Crystal  Case  Method  Remark  Result
cleavage of SiH2I2* into SiH2I* + I* on a CoSi2(111) slab terminated by Si and pre-covered by 6.3 CH2CHCH2 per nm²  in-plane cell area 1.12 nm²  rev-vdW-DF2  not checked against measurements; the surface itself rearranges; the layer rearranges into a higher form than its reference, and a lower one may exist; the search may have missed a lower arrangement of the layer  energy change of the surface reaction, each species adsorbed on its own 1.49 eV
dissociation of SiH3F* into SiH2F* and H* on the Si-terminated HfSi(210) surface (lattice parameters b < c < a)  -  RPBE//rev-vdW-DF2  not checked against measurements  energy change of the surface reaction, each species adsorbed on its own 0.25 eV
reaction cyclo[C(CH3)(NCH3)N(CH3)SiH]* → SiHC(CH3)(NCH3)2* on Ni/Si-terminated NiSi(010) (axes b < a < c)  -  RPBE//rev-vdW-DF2  not checked against measurements  energy change of the surface reaction, each species adsorbed on its own -0.19 eV
reaction SiH* → H* + Si* on Si-terminated Mo3Si(110) precovered with 4.4 Cl per nm²  in-plane cell area 1.35 nm²  r2SCAN+rVV10//rev-vdW-DF2  not checked against measurements  energy change of the surface reaction, each species adsorbed on its own 0.31 eV
H-covered Si(001)-2×1 with rebonded SB steps  reaction SiH3(g) + H* → SiH4(g) (abstraction by a radical) at a surface Si atom that is rebonded to a step, 4.73 nm² cell  HSE06-D3(BJ)//r2SCAN+rVV10  not checked against measurements  reaction energy from separated reactants to separated products -0.54 eV; reaction energy ΔE, separated reactants → adsorbed products (before desorption) -0.89 eV; desorption energy of the gaseous product 0.35 eV
reaction Ru(Me-amd)2(CO)2* → Ru(CH3NC(CH3)NCH2)(Me-amd)(CO)2* + H* on Ru/Si-terminated CsCl-type RuSi(110)  Me-amd: N,N'-dimethylacetamidinate  rev-vdW-DF2  this method puts whole depositions too far uphill  energy change of the surface reaction, each species adsorbed on its own -1.45 eV
decomposition step of surface-bound cyclic CH2CH2CH2CH2CH2 to cyclic CH2CH2CH2CH2CH plus adsorbed H on Ir(100)  -  optB88-vdW//rev-vdW-DF2  not checked against measurements  energy change of the surface reaction, each species adsorbed on its own -0.30 eV
CH3N(CH)CH2* → CH3NCH2* + CH* on Pt(111)  -  optB88-vdW//rev-vdW-DF2  not checked against measurements  energy change of the surface reaction, each species adsorbed on its own -0.06 eV
otherwise clean Ge(111)-2x2 adatom structure  reaction I* + H* → HI(g) (recombinative desorption) at an adatom and the nearest rest atom (Ge-I and Ge-H), A = 1.66 nm² per surface cell  r2SCAN+rVV10  not checked against measurements  energy change of reaction, final state = separated products 1.75 eV
phosphosilicate glass with one P to eight Si (modelled as Si32P4O74)  reaction Si-O + CH3OH → Si-OCH3 + H-O of one molecule with one Si-O bond, mean over 3 typical bonds  rev-vdW-DF2 on r2SCAN+rVV10 geometries  the same calculation in r2SCAN+rVV10 missed its lab check on reaction energies; the glass is a bond-switching model  overall reaction energy from the free gas molecule and guest-free glass to the product (negative if downhill) 0.65 eV
surface reaction SiH3Cl_ad → SiH2Cl_ad + H_ad on Si-terminated MoSi2(112) (tetragonal phase) in the presence of 6.5 coadsorbed Br per nm²  in-plane cell area 1.24 nm²  optB88-vdW//rev-vdW-DF2  not checked against measurements; the surface itself rearranges; the layer rearranges into a higher form than its reference, and a lower one may exist; the layer has a lower arrangement that the search missed  energy change of the surface reaction, each species adsorbed on its own 0.18 eV
TiO2 in non-crystalline form  reaction Ti-O + H2S → Ti-SH + H-O of one molecule with one Ti-O bond, at a typical 2.17 Å bond making Ti–O–Ti angles of 102° and 112°, target Ti bonded to 6 O, leaving O to 3 Ti  PBE0-D3(BJ) on r2SCAN+rVV10 geometries  the same calculation in r2SCAN+rVV10 missed its lab check on reaction energies; a learned potential made the glass; other bonds change too; the search is unsure in glasses with a metal; the attacked bond doesn't fully break; includes a lasting rearrangement of the glass  overall reaction energy from the free gas molecule and guest-free glass to the product (negative if downhill) 1.59 eV
Nb2O5 in non-crystalline form  reaction Nb-O + HF → Nb-F + H-O of one molecule with one Nb-O bond, lowest obtained in a survey of bonds of the same type  r2SCAN on r2SCAN+rVV10 geometries  the same calculation in r2SCAN+rVV10 missed its lab check on reaction energies; a learned potential made the glass; the search is unsure in glasses with a metal; the attacked bond doesn't fully break  overall reaction energy from the free gas molecule and guest-free glass to the product (negative if downhill) -1.50 eV
reaction HfCp(NH)Cl2* → HfCp(NH)Cl* + Cl* on Hf/N-terminated HfN(100)  -  RPBE//rev-vdW-DF2  this method puts whole depositions too far uphill  energy change of the surface reaction, each species adsorbed on its own -0.46 eV
AlH2(ads) → AlH(ads) + H(ads) on Al-terminated D023-ZrAl3(110)  -  r2SCAN+rVV10//rev-vdW-DF2  this method puts whole depositions too far uphill  energy change of the surface reaction, each species adsorbed on its own -0.04 eV
the reaction Al(EtCp)Cl* → Al(EtCp)* + Cl* on Al-terminated NiAl(100)  -  r2SCAN+rVV10//rev-vdW-DF2  this method puts whole depositions too far uphill; an adsorbate's ring lies on the surface, and has nearly left its metal  energy change of the surface reaction, each species adsorbed on its own -0.09 eV